Relaxed structures from a DFT study of Mn on Ga's site next to interstitial F in GaN (P63mc)

They can include metastable forms and reference structures, such as a clean host or a free molecule. Learned potentials proposed many of the starting structures, and made any amorphous part.

A periodic cell (FGa149MnN150, charge +1, net moment 2 μB), relaxed in DD-r2SCAN (18.4% exact exchange):
301
Lattice="15.8551 0 0 -7.9275 13.7309 0 0 0 15.4707" pbc="T T T"
Mn -0.001 1.778 0.018
Ga 6.347 1.834 -0.001
Ga 9.507 1.834 -0.001
Ga 3.215 1.879 0.008
Ga 12.639 1.879 0.008
Ga -1.606 4.575 0.012
Ga 1.605 4.575 0.012
Ga 4.771 4.592 0.002
Ga 11.083 4.592 0.002
Ga -0.001 7.326 0.003
Ga 6.34 7.319 -0.001
Ga 9.514 7.319 -0.001
Ga -4.755 10.063 0
Ga -1.585 10.07 0
Ga 1.584 10.07 0
Ga 4.753 10.063 0
Ga -6.353 12.769 0.017
Ga -3.17 12.812 0.006
Ga -0.001 12.814 -0.001
Ga 3.169 12.812 0.006
Ga 6.352 12.769 0.017
F -0.001 0.088 0.717
N 3.172 1.837 1.94
N 6.341 1.832 1.941
N 9.513 1.832 1.941
N 12.682 1.837 1.94
N -0.001 1.957 1.932
N -1.6 4.604 1.944
N 1.598 4.604 1.944
N 4.757 4.578 1.944
N 7.927 4.576 1.942
N 11.097 4.578 1.944
N -3.175 7.325 1.94
N -0.001 7.328 1.946
N 3.173 7.325 1.94
N 6.342 7.321 1.943
N 9.512 7.321 1.943
N -4.747 10.056 1.943
N -1.585 10.07 1.945
N 1.583 10.07 1.945
N 4.746 10.056 1.943
N 7.927 10.062 1.938
N -3.157 12.814 1.947
N -0.001 12.818 1.942
N 3.156 12.814 1.947
N -6.273 12.766 1.993
N 6.271 12.766 1.993
Ga 1.619 0.883 2.579
Ga 4.765 0.91 2.581
Ga 7.927 0.915 2.578
Ga 11.089 0.91 2.581
Ga 14.235 0.883 2.579
Ga 3.175 3.671 2.587
Ga 6.344 3.663 2.579
Ga 9.51 3.663 2.579
Ga 12.678 3.671 2.587
Ga -0.001 3.768 2.593
Ga -1.593 6.433 2.583
Ga 1.592 6.433 2.583
Ga 4.758 6.411 2.58
Ga 7.927 6.408 2.578
Ga 11.096 6.411 2.58
Ga -3.167 9.15 2.58
Ga -0.001 9.16 2.581
Ga 3.166 9.15 2.58
Ga 6.339 9.152 2.578
Ga 9.514 9.152 2.578
Ga -4.715 11.87 2.609
Ga -1.577 11.899 2.582
Ga 1.576 11.899 2.582
Ga 4.714 11.87 2.609
Ga 7.927 11.889 2.586
N 1.579 0.919 4.511
N 4.755 0.915 4.523
N 7.927 0.916 4.521
N 11.099 0.915 4.523
N 14.275 0.919 4.511
N -0.001 3.67 4.521
N 3.17 3.663 4.524
N 6.341 3.662 4.522
N 9.513 3.662 4.522
N 12.684 3.663 4.524
N -1.586 6.411 4.524
N 1.584 6.411 4.524
N 4.754 6.408 4.523
N 7.927 6.407 4.521
N 11.1 6.408 4.523
N -3.168 9.152 4.524
N -0.001 9.155 4.525
N 3.167 9.152 4.524
N 6.339 9.154 4.523
N 9.514 9.154 4.523
N -4.742 11.892 4.546
N -1.583 11.9 4.525
N 1.582 11.9 4.525
N 4.741 11.892 4.546
N 7.927 11.897 4.528
Ga -0.001 1.836 5.155
Ga 3.174 1.833 5.156
Ga 6.343 1.832 5.157
Ga 9.511 1.832 5.157
Ga 12.68 1.833 5.156
Ga -1.593 4.586 5.162
Ga 1.592 4.586 5.162
Ga 4.76 4.58 5.158
Ga 7.927 4.578 5.156
Ga 11.094 4.58 5.158
Ga -3.173 7.325 5.161
Ga -0.001 7.327 5.162
Ga 3.172 7.325 5.161
Ga 6.342 7.323 5.155
Ga 9.512 7.323 5.155
Ga -4.754 10.061 5.166
Ga -1.585 10.07 5.16
Ga 1.584 10.07 5.16
Ga 4.752 10.061 5.166
Ga 7.927 10.064 5.158
Ga -6.338 12.807 5.151
Ga -3.163 12.815 5.167
Ga -0.001 12.816 5.16
Ga 3.162 12.815 5.167
Ga 6.337 12.807 5.151
N -0.001 1.833 7.096
N 3.171 1.832 7.098
N 6.342 1.832 7.1
N 9.512 1.832 7.1
N 12.683 1.832 7.098
N -1.587 4.579 7.101
N 1.585 4.579 7.101
N 4.756 4.577 7.101
N 7.927 4.577 7.1
N 11.098 4.577 7.101
N -3.171 7.323 7.104
N -0.001 7.323 7.106
N 3.17 7.323 7.104
N 6.341 7.322 7.099
N 9.513 7.322 7.099
N -4.756 10.066 7.107
N -1.586 10.069 7.104
N 1.585 10.069 7.104
N 4.754 10.066 7.107
N 7.927 10.068 7.101
N -6.342 12.816 7.096
N -3.168 12.817 7.107
N -0.001 12.816 7.103
N 3.167 12.817 7.107
N 6.34 12.816 7.096
Ga 1.588 0.914 7.726
Ga 4.759 0.916 7.732
Ga 7.927 0.915 7.735
Ga 11.094 0.916 7.732
Ga 14.266 0.914 7.726
Ga -0.001 3.667 7.729
Ga 3.172 3.664 7.732
Ga 6.343 3.662 7.733
Ga 9.511 3.662 7.733
Ga 12.682 3.664 7.732
Ga -1.586 6.41 7.739
Ga 1.585 6.41 7.739
Ga 4.757 6.409 7.735
Ga 7.927 6.407 7.732
Ga 11.097 6.409 7.735
Ga -3.17 9.153 7.739
Ga -0.001 9.155 7.737
Ga 3.169 9.153 7.739
Ga 6.341 9.151 7.733
Ga 9.513 9.151 7.733
Ga -4.755 11.898 7.731
Ga -1.584 11.899 7.738
Ga 1.583 11.899 7.738
Ga 4.754 11.898 7.731
Ga 7.927 11.899 7.727
N 1.589 0.916 9.673
N 4.759 0.916 9.677
N 7.927 0.915 9.68
N 11.095 0.916 9.677
N 14.265 0.916 9.673
N -0.001 3.667 9.674
N 3.169 3.666 9.679
N 6.341 3.662 9.678
N 9.512 3.662 9.678
N 12.685 3.666 9.679
N -1.586 6.406 9.685
N 1.584 6.406 9.685
N 4.755 6.408 9.679
N 7.927 6.407 9.677
N 11.099 6.408 9.679
N -3.17 9.153 9.683
N -0.001 9.154 9.682
N 3.169 9.153 9.683
N 6.339 9.152 9.676
N 9.515 9.152 9.676
N -4.757 11.9 9.678
N -1.585 11.9 9.682
N 1.584 11.9 9.682
N 4.755 11.9 9.678
N 7.927 11.9 9.675
Ga -0.001 1.834 10.274
Ga 3.178 1.835 10.296
Ga 6.344 1.832 10.31
Ga 9.51 1.832 10.31
Ga 12.676 1.835 10.296
Ga -1.586 4.578 10.313
Ga 1.584 4.578 10.313
Ga 4.759 4.58 10.309
Ga 7.927 4.578 10.31
Ga 11.095 4.58 10.309
Ga -3.173 7.323 10.314
Ga -0.001 7.325 10.314
Ga 3.171 7.323 10.314
Ga 6.342 7.322 10.31
Ga 9.512 7.322 10.31
Ga -4.757 10.067 10.31
Ga -1.585 10.069 10.314
Ga 1.584 10.069 10.314
Ga 4.756 10.067 10.31
Ga 7.927 10.061 10.3
Ga -6.341 12.812 10.3
Ga -3.17 12.815 10.309
Ga -0.001 12.816 10.313
Ga 3.169 12.815 10.309
Ga 6.34 12.812 10.3
N -0.001 1.835 12.222
N 3.179 1.839 12.247
N 12.675 1.839 12.247
N 7.927 10.057 12.238
N 6.342 1.832 12.257
N 9.512 1.832 12.257
N -1.579 4.57 12.271
N 1.578 4.57 12.271
N 4.757 4.579 12.255
N 7.927 4.577 12.256
N 11.096 4.579 12.255
N -3.169 7.321 12.26
N -0.001 7.323 12.26
N 3.168 7.321 12.26
N 6.341 7.321 12.255
N 9.513 7.321 12.255
N -4.758 10.071 12.256
N -1.586 10.07 12.259
N 1.584 10.07 12.259
N 4.756 10.071 12.256
N -6.343 12.822 12.255
N -3.172 12.817 12.255
N -0.001 12.816 12.258
N 3.17 12.817 12.255
N 6.342 12.822 12.255
Ga 1.586 0.932 12.817
Ga 14.267 0.932 12.817
Ga 4.761 0.913 12.882
Ga 7.927 0.915 12.887
Ga 11.093 0.913 12.882
Ga -0.001 3.646 12.875
Ga 3.179 3.669 12.886
Ga 6.343 3.663 12.888
Ga 9.51 3.663 12.888
Ga 12.675 3.669 12.886
Ga -1.584 6.41 12.89
Ga 1.583 6.41 12.89
Ga 4.758 6.41 12.889
Ga 7.927 6.408 12.889
Ga 11.096 6.41 12.889
Ga -3.171 9.155 12.889
Ga -0.001 9.156 12.891
Ga 3.17 9.155 12.889
Ga 6.341 9.151 12.886
Ga 9.513 9.151 12.886
Ga -4.755 11.9 12.885
Ga -1.585 11.9 12.89
Ga 1.584 11.9 12.89
Ga 4.754 11.9 12.885
Ga 7.927 11.88 12.871
N 4.749 0.916 14.833
N 7.927 0.914 14.834
N 11.105 0.916 14.833
N 1.603 1.001 14.787
N 14.251 1.001 14.787
N 3.182 3.683 14.833
N 6.341 3.661 14.834
N 9.512 3.661 14.834
N 12.672 3.683 14.833
N -1.575 6.39 14.836
N 1.574 6.39 14.836
N 4.754 6.411 14.833
N 7.927 6.406 14.835
N 11.1 6.411 14.833
N 6.332 9.142 14.831
N 9.522 9.142 14.831
N -3.166 9.151 14.834
N -0.001 9.152 14.837
N 3.165 9.151 14.834
N 7.927 11.829 14.79
N -4.754 11.906 14.831
N -1.587 11.902 14.835
N 1.586 11.902 14.835
N 4.753 11.906 14.831
N -0.001 3.545 14.879
Ga 7.927 4.578 15.469
Ga -3.17 7.321 15.468
Ga 3.169 7.321 15.468
Ga 7.927 10.034 15.459

A periodic cell (FGa149MnN150, net moment 3 μB), relaxed in DD-r2SCAN (18.4% exact exchange):
301
Lattice="15.8551 0 0 -7.9275 13.7309 0 0 0 15.4707" pbc="T T T"
Mn -0.001 1.773 0.032
Ga 6.341 1.831 -0.001
Ga 9.513 1.831 -0.001
Ga -1.588 4.566 0.018
Ga 1.587 4.566 0.018
Ga 4.76 4.583 0.002
Ga 7.927 4.575 -0.001
Ga 11.093 4.583 0.002
Ga -3.168 7.319 -0.001
Ga -0.001 7.323 0.005
Ga 3.167 7.319 -0.001
Ga 6.339 7.318 0
Ga 9.515 7.318 0
Ga -4.756 10.066 0
Ga -1.586 10.07 0.001
Ga 1.585 10.07 0.001
Ga 4.755 10.066 0
Ga -6.354 12.793 0.002
Ga -3.174 12.813 0.002
Ga -0.001 12.814 -0.001
Ga 3.173 12.813 0.002
Ga 6.353 12.793 0.002
F -0.001 0.104 0.733
N 3.164 1.836 1.936
N 6.339 1.832 1.942
N 9.514 1.832 1.942
N 12.69 1.836 1.936
N 4.755 4.578 1.946
N 7.927 4.576 1.943
N 11.099 4.578 1.946
N -3.175 7.327 1.943
N -0.001 7.331 1.949
N 3.173 7.327 1.943
N 6.341 7.321 1.944
N 9.512 7.321 1.944
N -4.748 10.059 1.944
N -1.585 10.071 1.945
N 1.583 10.071 1.945
N 4.747 10.059 1.944
N 7.927 10.065 1.937
N -3.158 12.815 1.945
N -0.001 12.818 1.942
N 3.156 12.815 1.945
N -0.001 1.97 2.035
N -1.595 4.606 1.955
N 1.593 4.606 1.955
N -6.274 12.778 1.991
N 6.272 12.778 1.991
Ga 1.579 0.914 2.588
Ga 4.752 0.914 2.575
Ga 7.927 0.916 2.575
Ga 11.102 0.914 2.575
Ga 14.275 0.914 2.588
Ga -0.001 3.745 2.633
Ga 3.167 3.667 2.583
Ga 6.341 3.662 2.577
Ga 9.513 3.662 2.577
Ga 12.687 3.667 2.583
Ga -1.592 6.428 2.585
Ga 1.591 6.428 2.585
Ga 4.756 6.41 2.579
Ga 7.927 6.408 2.576
Ga 11.098 6.41 2.579
Ga -3.169 9.152 2.579
Ga -0.001 9.16 2.582
Ga 3.167 9.152 2.579
Ga 6.34 9.156 2.575
Ga 9.513 9.156 2.575
Ga -4.724 11.88 2.604
Ga -1.579 11.902 2.579
Ga 1.578 11.902 2.579
Ga 4.723 11.88 2.604
Ga 7.927 11.903 2.575
N 1.586 0.919 4.532
N 4.755 0.917 4.52
N 7.927 0.917 4.52
N 11.099 0.917 4.52
N 14.268 0.919 4.532
N 3.169 3.666 4.526
N 6.342 3.663 4.521
N 9.512 3.663 4.521
N 12.685 3.666 4.526
N -1.588 6.418 4.529
N 1.586 6.418 4.529
N 4.755 6.41 4.523
N 7.927 6.408 4.521
N 11.099 6.41 4.523
N -3.169 9.154 4.524
N -0.001 9.158 4.526
N 3.168 9.154 4.524
N 6.34 9.154 4.521
N 9.514 9.154 4.521
N -4.742 11.893 4.545
N -1.583 11.902 4.524
N 1.582 11.902 4.524
N 4.741 11.893 4.545
N 7.927 11.899 4.525
N -0.001 3.696 4.568
Ga -6.339 12.812 5.149
Ga 6.337 12.812 5.149
Ga -0.001 1.845 5.15
Ga 3.172 1.834 5.157
Ga 6.342 1.832 5.153
Ga 9.512 1.832 5.153
Ga 12.682 1.834 5.157
Ga -1.595 4.593 5.173
Ga 1.593 4.593 5.173
Ga 4.758 4.579 5.156
Ga 7.927 4.578 5.155
Ga 11.096 4.579 5.156
Ga -3.173 7.328 5.162
Ga -0.001 7.329 5.163
Ga 3.172 7.328 5.162
Ga 6.342 7.324 5.154
Ga 9.512 7.324 5.154
Ga -4.755 10.064 5.163
Ga -1.586 10.072 5.159
Ga 1.585 10.072 5.159
Ga 4.753 10.064 5.163
Ga 7.927 10.069 5.152
Ga -3.165 12.817 5.162
Ga -0.001 12.818 5.158
Ga 3.164 12.817 5.162
N -0.001 1.836 7.099
N 3.174 1.835 7.101
N 6.343 1.832 7.097
N 9.511 1.832 7.097
N 12.68 1.835 7.101
N -1.592 4.585 7.112
N 1.59 4.585 7.112
N 4.758 4.579 7.1
N 7.927 4.577 7.099
N 11.096 4.579 7.1
N -3.172 7.324 7.106
N -0.001 7.325 7.108
N 3.171 7.324 7.106
N 6.342 7.322 7.099
N 9.512 7.322 7.099
N -4.756 10.065 7.105
N -1.586 10.07 7.104
N 1.585 10.07 7.104
N 4.754 10.065 7.105
N 7.927 10.065 7.097
N -6.341 12.814 7.096
N -3.167 12.817 7.104
N -0.001 12.817 7.102
N 3.166 12.817 7.104
N 6.339 12.814 7.096
Ga 1.586 0.915 7.721
Ga 4.76 0.916 7.731
Ga 7.927 0.916 7.733
Ga 11.094 0.916 7.731
Ga 14.268 0.915 7.721
Ga -0.001 3.668 7.728
Ga 3.173 3.665 7.735
Ga 6.342 3.662 7.733
Ga 9.512 3.662 7.733
Ga 12.68 3.665 7.735
Ga -1.587 6.413 7.744
Ga 1.586 6.413 7.744
Ga 4.757 6.409 7.735
Ga 7.927 6.408 7.732
Ga 11.097 6.409 7.735
Ga -3.171 9.154 7.739
Ga -0.001 9.156 7.738
Ga 3.169 9.154 7.739
Ga 6.341 9.152 7.732
Ga 9.513 9.152 7.732
Ga -4.755 11.899 7.728
Ga -1.584 11.9 7.737
Ga 1.583 11.9 7.737
Ga 4.754 11.899 7.728
Ga 7.927 11.898 7.722
N 1.59 0.914 9.666
N 4.762 0.914 9.673
N 7.927 0.915 9.678
N 11.092 0.914 9.673
N 14.264 0.914 9.666
N -0.001 3.668 9.671
N 3.171 3.667 9.678
N 6.342 3.661 9.678
N 9.512 3.661 9.678
N 12.683 3.667 9.678
N -1.586 6.408 9.688
N 1.584 6.408 9.688
N 4.755 6.408 9.68
N 7.927 6.406 9.677
N 11.099 6.408 9.68
N 6.339 9.15 9.674
N 9.515 9.15 9.674
N -3.17 9.152 9.683
N -0.001 9.153 9.683
N 3.168 9.152 9.683
N -4.753 11.896 9.672
N -1.585 11.899 9.681
N 1.583 11.899 9.681
N 4.752 11.896 9.672
N 7.927 11.894 9.666
Ga -0.001 1.833 10.276
Ga 3.178 1.834 10.292
Ga 6.343 1.831 10.311
Ga 9.511 1.831 10.311
Ga 12.676 1.834 10.292
Ga -1.584 4.575 10.315
Ga 1.583 4.575 10.315
Ga 4.757 4.578 10.312
Ga 7.927 4.577 10.312
Ga 11.096 4.578 10.312
Ga -3.172 7.322 10.317
Ga -0.001 7.324 10.319
Ga 3.171 7.322 10.317
Ga 6.342 7.321 10.312
Ga 9.512 7.321 10.312
Ga -4.757 10.067 10.31
Ga -1.586 10.069 10.316
Ga 1.584 10.069 10.316
Ga 4.756 10.067 10.31
Ga 7.927 10.062 10.3
Ga -6.342 12.809 10.292
Ga -3.171 12.814 10.308
Ga -0.001 12.815 10.314
Ga 3.17 12.814 10.308
Ga 6.341 12.809 10.292
N -0.001 1.83 12.214
N 3.184 1.839 12.231
N 12.669 1.839 12.231
N 7.927 10.052 12.237
N -6.342 12.808 12.234
N 6.341 12.808 12.234
N 6.343 1.83 12.257
N 9.511 1.83 12.257
N -1.579 4.568 12.266
N 1.578 4.568 12.266
N 4.756 4.577 12.257
N 7.927 4.575 12.257
N 11.097 4.577 12.257
N -3.169 7.319 12.262
N -0.001 7.321 12.263
N 3.167 7.319 12.262
N 6.34 7.318 12.256
N 9.513 7.318 12.256
N -4.756 10.066 12.255
N -1.586 10.068 12.26
N 1.584 10.068 12.26
N 4.755 10.066 12.255
N -3.172 12.815 12.254
N -0.001 12.815 12.258
N 3.17 12.815 12.254
Ga 1.591 0.92 12.815
Ga 14.263 0.92 12.815
Ga 4.755 0.914 12.882
Ga 7.927 0.914 12.889
Ga 11.098 0.914 12.882
Ga -0.001 3.637 12.892
Ga 3.172 3.662 12.887
Ga 6.341 3.661 12.89
Ga 9.512 3.661 12.89
Ga 12.681 3.662 12.887
Ga -1.583 6.402 12.895
Ga 1.582 6.402 12.895
Ga 4.756 6.407 12.892
Ga 7.927 6.406 12.89
Ga 11.098 6.407 12.892
Ga 6.341 9.149 12.887
Ga 9.513 9.149 12.887
Ga -3.171 9.152 12.892
Ga -0.001 9.153 12.894
Ga 3.17 9.152 12.892
Ga -4.759 11.899 12.884
Ga -1.587 11.9 12.891
Ga 1.586 11.9 12.891
Ga 4.758 11.899 12.884
Ga 7.927 11.882 12.867
N 1.616 0.96 14.735
N 14.238 0.96 14.735
N 4.748 0.916 14.831
N 7.927 0.915 14.835
N 11.105 0.916 14.831
N 3.174 3.677 14.834
N 6.34 3.66 14.835
N 9.513 3.66 14.835
N 12.679 3.677 14.834
N -1.577 6.392 14.84
N 1.576 6.392 14.84
N 4.753 6.407 14.836
N 7.927 6.404 14.836
N 11.101 6.407 14.836
N -3.167 9.15 14.836
N 3.166 9.15 14.836
N 6.333 9.14 14.832
N 9.521 9.14 14.832
N -0.001 9.152 14.839
N 7.927 11.833 14.786
N -4.753 11.899 14.828
N -1.587 11.901 14.835
N 1.585 11.901 14.835
N 4.752 11.899 14.828
N -0.001 3.579 14.864
Ga 3.182 1.858 15.465
Ga 12.671 1.858 15.465
Ga 7.927 10.044 15.457

A periodic cell (FGa149MnN150, charge -1, net moment 4 μB), relaxed in DD-r2SCAN (18.4% exact exchange):
301
Lattice="15.8551 0 0 -7.9275 13.7309 0 0 0 15.4707" pbc="T T T"
Mn 0.031 1.849 0.02
Ga 6.345 1.83 0
Ga 9.519 1.831 -0.001
Ga 12.699 1.84 0.009
Ga 7.928 4.576 0
Ga 11.092 4.579 0.001
Ga -3.178 7.332 0.001
Ga 3.171 7.327 0
Ga 6.341 7.325 0
Ga 9.51 7.322 -0.001
Ga -4.753 10.06 0.001
Ga 1.587 10.072 0
Ga 4.76 10.075 -0.001
Ga 7.925 10.064 0.001
Ga 0.002 12.817 0
Ga 3.177 12.82 0.003
Ga 6.357 12.825 0.009
F 1.48 2.686 0.707
N 6.357 1.828 1.946
N 9.509 1.832 1.944
N -1.593 4.58 1.938
N 4.757 4.578 1.937
N 7.926 4.577 1.945
N 11.095 4.577 1.947
N -3.176 7.325 1.947
N -0.008 7.338 1.945
N 3.175 7.338 1.946
N 6.341 7.323 1.945
N 9.51 7.322 1.945
N -4.758 10.065 1.947
N -1.588 10.069 1.943
N 1.584 10.072 1.946
N 4.755 10.066 1.944
N 7.925 10.066 1.947
N -6.344 12.808 1.938
N -3.162 12.802 1.945
N 0.001 12.814 1.946
N 3.166 12.813 1.949
N 3.235 1.789 1.989
N 12.658 1.826 1.953
N 1.58 4.654 1.989
N 6.324 12.796 1.953
N -0.104 1.771 2.09
Ga 1.574 0.921 2.578
Ga 4.783 0.899 2.597
Ga 7.931 0.915 2.579
Ga 11.084 0.915 2.582
Ga 14.21 0.881 2.632
Ga -0.002 3.65 2.578
Ga 3.158 3.654 2.562
Ga 6.335 3.659 2.572
Ga 9.51 3.662 2.578
Ga 12.686 3.659 2.576
Ga -1.584 6.406 2.573
Ga 1.584 6.44 2.597
Ga 4.75 6.404 2.572
Ga 7.925 6.407 2.576
Ga 11.097 6.407 2.576
Ga -3.172 9.154 2.578
Ga -0.004 9.159 2.577
Ga 3.172 9.158 2.579
Ga 6.34 9.152 2.578
Ga 9.511 9.154 2.576
Ga -4.758 11.903 2.573
Ga -1.584 11.895 2.577
Ga 1.583 11.899 2.58
Ga 4.748 11.889 2.582
Ga 7.926 11.904 2.576
N 1.587 0.908 4.536
N 4.771 0.906 4.543
N 7.929 0.913 4.525
N 11.088 0.913 4.529
N -0.006 3.667 4.536
N 3.17 3.661 4.521
N 6.341 3.66 4.521
N 9.51 3.66 4.524
N 12.679 3.659 4.525
N -1.588 6.41 4.522
N 1.584 6.426 4.543
N 4.754 6.409 4.521
N 7.926 6.407 4.522
N 11.095 6.408 4.522
N -3.172 9.154 4.523
N -0.002 9.158 4.524
N 3.169 9.157 4.525
N 6.339 9.153 4.524
N 9.511 9.152 4.522
N -4.756 11.898 4.522
N -1.584 11.897 4.524
N 1.583 11.899 4.526
N 4.748 11.893 4.529
N 7.923 11.898 4.525
N 14.235 0.896 4.574
Ga -0.011 1.825 5.138
Ga 3.173 1.828 5.145
Ga 1.584 4.581 5.145
Ga 4.752 4.575 5.148
Ga 6.346 1.83 5.16
Ga 9.509 1.83 5.16
Ga 12.668 1.831 5.173
Ga -1.588 4.577 5.155
Ga 7.924 4.576 5.153
Ga 11.096 4.577 5.154
Ga -3.173 7.323 5.152
Ga -0.005 7.328 5.159
Ga 3.172 7.327 5.16
Ga 6.339 7.321 5.153
Ga 9.511 7.322 5.155
Ga -4.758 10.069 5.152
Ga -1.587 10.069 5.157
Ga 1.584 10.069 5.158
Ga 4.753 10.067 5.16
Ga 7.926 10.068 5.154
Ga -6.343 12.814 5.155
Ga -3.17 12.81 5.159
Ga -0.002 12.815 5.158
Ga 3.168 12.814 5.161
Ga 6.334 12.802 5.173
N -0.004 1.829 7.093
N 3.174 1.83 7.095
N 6.346 1.831 7.104
N 9.511 1.831 7.105
N 12.675 1.832 7.113
N -1.592 4.58 7.101
N 1.586 4.58 7.095
N 4.759 4.579 7.095
N 7.927 4.578 7.099
N 11.094 4.578 7.099
N -3.175 7.324 7.097
N -0.004 7.328 7.102
N 3.173 7.327 7.104
N 6.342 7.323 7.099
N 9.511 7.323 7.1
N -4.758 10.066 7.097
N -1.586 10.069 7.102
N 1.585 10.07 7.104
N 4.755 10.069 7.105
N 7.926 10.065 7.099
N -6.343 12.809 7.101
N -3.17 12.811 7.102
N 0 12.815 7.104
N 3.17 12.815 7.107
N 6.338 12.807 7.113
Ga 1.584 0.916 7.721
Ga 4.757 0.914 7.727
Ga 7.927 0.915 7.739
Ga 11.095 0.915 7.744
Ga 14.268 0.915 7.729
Ga -0.001 3.661 7.721
Ga 3.17 3.662 7.722
Ga 6.341 3.662 7.731
Ga 9.511 3.662 7.735
Ga 12.679 3.663 7.734
Ga -1.588 6.411 7.73
Ga 1.584 6.409 7.727
Ga 4.756 6.408 7.731
Ga 7.926 6.407 7.733
Ga 11.097 6.408 7.733
Ga -3.172 9.154 7.733
Ga -0.001 9.155 7.738
Ga 3.17 9.154 7.739
Ga 6.341 9.153 7.735
Ga 9.512 9.153 7.733
Ga -4.756 11.897 7.73
Ga -1.586 11.899 7.738
Ga 1.584 11.9 7.739
Ga 4.754 11.898 7.744
Ga 7.926 11.896 7.734
N 1.587 0.912 9.664
N 4.762 0.913 9.67
N 7.93 0.915 9.682
N 11.098 0.915 9.687
N 14.268 0.915 9.673
N -0.002 3.666 9.664
N 3.175 3.664 9.663
N 6.345 3.661 9.673
N 9.512 3.662 9.679
N 12.677 3.661 9.674
N -1.588 6.416 9.67
N 1.585 6.414 9.67
N 4.757 6.412 9.673
N 7.927 6.408 9.677
N 11.097 6.408 9.677
N -3.171 9.155 9.677
N 0 9.157 9.681
N 3.171 9.157 9.682
N 6.341 9.154 9.679
N 9.512 9.153 9.677
N -4.751 11.895 9.67
N -1.583 11.9 9.681
N 1.586 11.901 9.683
N 4.756 11.901 9.687
N 7.923 11.895 9.674
Ga 0.003 1.833 10.299
Ga 3.174 1.832 10.296
Ga 6.341 1.831 10.312
Ga 9.514 1.832 10.318
Ga 12.688 1.832 10.315
Ga -1.592 4.582 10.293
Ga 1.588 4.58 10.296
Ga 4.759 4.579 10.302
Ga 7.927 4.577 10.313
Ga 11.097 4.578 10.314
Ga -3.172 7.324 10.312
Ga 0 7.323 10.311
Ga 3.17 7.323 10.312
Ga 6.341 7.323 10.313
Ga 9.512 7.323 10.313
Ga -4.756 10.069 10.312
Ga -1.586 10.07 10.315
Ga 1.586 10.07 10.317
Ga 4.757 10.07 10.318
Ga 7.927 10.069 10.314
Ga -6.341 12.808 10.293
Ga -3.172 12.816 10.311
Ga 0 12.816 10.317
Ga 3.171 12.816 10.32
Ga 6.345 12.819 10.315
N 0.008 1.836 12.234
N 3.182 1.833 12.229
N -1.609 4.593 12.221
N 1.592 4.586 12.229
N 4.77 4.585 12.237
N -6.34 12.789 12.22
N 6.346 1.831 12.254
N 9.518 1.831 12.261
N 12.692 1.832 12.26
N 7.93 4.578 12.256
N 11.094 4.579 12.256
N -3.175 7.327 12.253
N -0.001 7.325 12.254
N 3.173 7.327 12.254
N 6.343 7.325 12.256
N 9.512 7.323 12.256
N -4.756 10.064 12.253
N -1.585 10.07 12.258
N 1.587 10.072 12.26
N 4.759 10.074 12.261
N 7.926 10.065 12.256
N -3.17 12.815 12.254
N 0.002 12.816 12.26
N 3.174 12.818 12.263
N 6.347 12.823 12.26
Ga 1.597 0.894 12.854
Ga 4.754 0.918 12.891
Ga 7.929 0.917 12.894
Ga 11.107 0.919 12.897
Ga 14.291 0.929 12.897
Ga -0.013 3.683 12.854
Ga 3.179 3.667 12.871
Ga 6.341 3.662 12.889
Ga 9.513 3.663 12.894
Ga 12.686 3.667 12.889
Ga -1.588 6.409 12.889
Ga 1.586 6.405 12.891
Ga 4.756 6.408 12.889
Ga 7.926 6.408 12.891
Ga 11.098 6.409 12.891
Ga -3.172 9.154 12.892
Ga 0.001 9.153 12.893
Ga 3.173 9.155 12.894
Ga 6.343 9.154 12.894
Ga 9.513 9.154 12.891
Ga -4.757 11.898 12.889
Ga -1.586 11.902 12.893
Ga 1.588 11.902 12.896
Ga 4.764 11.907 12.897
Ga 7.932 11.9 12.889
N 1.646 0.792 14.737
N -0.078 3.776 14.737
N 4.777 0.909 14.83
N 7.937 0.915 14.837
N 11.11 0.919 14.84
N 14.294 0.93 14.847
N 3.22 3.691 14.785
N 6.355 3.661 14.833
N 9.511 3.662 14.837
N 12.664 3.667 14.834
N -1.603 6.441 14.831
N 1.59 6.43 14.83
N 4.763 6.42 14.833
N 7.927 6.408 14.836
N 11.094 6.41 14.836
N 9.512 9.149 14.836
N -3.17 9.155 14.835
N 0.002 9.161 14.836
N 3.175 9.163 14.837
N 6.341 9.153 14.837
N -4.737 11.869 14.831
N -1.579 11.9 14.836
N 1.591 11.904 14.84
N 4.765 11.909 14.84
N 7.922 11.881 14.834
Ga 3.16 1.822 15.458
Ga -1.607 4.603 15.452
Ga 1.572 4.573 15.458
Ga 4.763 4.581 15.455
Ga 0 7.324 15.468
Ga -1.585 10.07 15.468
Ga -6.331 12.785 15.452
Ga -3.17 12.816 15.468
